| formula | space group | case | functional | remark | result |
|---|---|---|---|---|---|
| La2O3 | P-3m1, #164 | A-type structure, in tension along [10-10], other stresses relaxed | r2SCAN | - | true tensile stress at 26.2% strain 11.5 GPa; true tensile stress at 27.5% strain 10.2 GPa |
| Si | Fd-3m, #227 | Si vacancy at an extrinsic Frank partial, Burgers vector 1/3⟨111⟩, line along ⟨110⟩, fault plane (111), core structure: 5/7 ring, with every atom fourfold, one defect per 15.4 Å of line | r2SCAN | this method missed its lab check | binding energy to the dislocation (positive = attractive) at a Fermi level 0.16 eV above the VBM 2.70 eV; binding energy to the dislocation (positive = attractive) at a Fermi level 0.42 eV above the VBM 2.67 eV |
| near-interface interstitial H atom in the Al2O3-on-Al0.25Ga0.75N(0001) stack | - | amorphous Al2O3 side of interface 1, 5.0 Å in, Al0.25Ga0.75N Ga face (0001), bonds to 1 O when q = +1, to 2 Al when q = -1 | HSE06 | one site in one model; the H stays a proton, with its electrons on the stack's own atoms; its depth differs with its charge; this method missed its lab check | effective correlation energy U_eff at charge state 0 -3.15 eV |
| zero-bias junction of FE Hf0.5Zr0.5O2(001) (Pca2_1) with Nb-terminated NbN(111) on both sides | - | 8 cation planes thick, ordered alloy, rock-salt NbN strained to fit the film, abrupt single-domain model, polarization counted from cubic fluorite, at the interface that the polarization points away from | r2SCAN+rVV10 | not checked against measurements; an electrode reconstructed | O(film)–Nb(electrode) contacts per unit interface area 22.7 per nm²; minimum distance between O in the film and Nb in the electrode 2.14 angstrom; ⟨d⟩ of O(film)–Nb(electrode) contacts 2.19 angstrom; Zr(film)–Nb(electrode) contacts per unit interface area 12.6 per nm²; minimum distance between Zr in the film and Nb in the electrode 2.87 angstrom; ⟨d⟩ of Zr(film)–Nb(electrode) contacts 3.44 angstrom |
| hydroxylated α-cristobalite SiO2(101) with 4.9 single silanols per nm² | - | reaction O-H* + VOCl3 → O-VOCl2* + HCl (first ligand exchange), 1.63 nm² surface cell | rev-vdW-DF2//r2SCAN+rVV10 | not checked against measurements | adsorption energy of the reactant before it reacts (negative values mean binding) -0.37 eV; net reaction energy including product desorption, from separated reactants to separated products 0.01 eV; overall reaction energy at the best site found, separated reactants to separated products -0.17 eV; energy of the adsorbed products relative to the separated reactants, before desorption -0.42 eV; energy cost of desorbing the gaseous product from the surface 0.43 eV |
| NCHO adsorbed on Cu(111) | - | - | rev-vdW-DF2 | - | q_ads (Bader) -0.97 e; adsorption-induced work function shift Δφ for a surface area of 0.9 nm² per adsorbate -0.06 eV; highest harmonic vibrational frequency of the adsorbate 2922 cm-1 |
| gaseous SiH(OEt)2⁺ | - | singlet, cation of: diethoxohydridosilicon | ωB97X-D3(BJ) | - | Si–H distance (center to ligand) 1.457 angstrom; Si–O distance (center to ligand) 1.551 angstrom; θ_H-Si-O 115 degrees; ∠O–Si–O 130 degrees |
| amorphous ternary oxide containing gallium and zinc in a mole ratio of 2 to 1 | - | O atom (bonded to 2 Ga and 1 Zn; 2.73 Å from the defect) at interstitial H (charge -1; as a hydroxyl; nearest metals Ga at 2.4 Å, Zn at 2.4 Å, Ga at 2.7 Å, Ga at 2.9 Å and Ga at 2.9 Å) | HSE06 on r2SCAN geometries | such values missed their lab check; a learned potential made the glass; metals trap two of the electrons, and in HSE06 such forms are almost never as stable as charge +1; includes a lasting rearrangement of the glass | C_Q(¹⁷O) 5.22 MHz |
| gas-phase dissociative electron attachment e⁻ + Ga(NEtMe)3 → Ga(NEtMe)2 + NEtMe⁻ | - | - | B2GP-PLYP-D3(BJ)//ωB97X-D3(BJ) | not checked against measurements | thermodynamic threshold energy at 0 K 2.62 eV |
| amorphous In-Ga-Zn oxide (In:Ga:Zn = 2:1:2) | - | Zn atom (bonded to 4 O; 3.90 Å from the defect) at interstitial H (charge -1; as H on metal; nearest metals Zn at 1.8 Å, In at 1.8 Å, Zn at 3.0 Å, Ga at 3.0 Å and In at 3.0 Å) | LAK on r2SCAN geometries | such values missed their lab check; a learned potential made the glass; usually not the lowest form at this charge; includes a lasting rearrangement of the glass; the sign means little, as η is near 1 | C_Q (e²qQ/h) of ⁶⁷Zn -16.9 MHz |
| InGaZnO4 (amorphous, low density, 4.75 g/cm³) | - | In atom (bonded to 5 O; 3.41 Å from the defect) at interstitial H (charge +1; as a hydroxyl; nearest metals Ga at 2.5 Å, In at 2.8 Å, In at 2.9 Å, In at 3.0 Å and In at 3.0 Å) | r2SCAN | such values missed their lab check, which had only other elements; a learned potential made the glass; includes a lasting rearrangement of the glass | ¹¹⁵In NQCC (C_Q) -179 MHz; EFG tensor asymmetry 0.77 |
| an extra Ga atom in amorphous Si2N2O | - | charge +1, Fermi level at mid-gap, mean over cells' lowest sites | DD-PBE0 on r2SCAN geometries | not checked against measurements; a learned potential made the glass; the guest binds to a flaw of the glass in some cells | solution energy relative to a free gallium atom -1.79 eV |